DFT results

Cl24Ge4PdRb6 [C2/m]; r²SCAN; enthalpy of formation: -1.5 eV/atom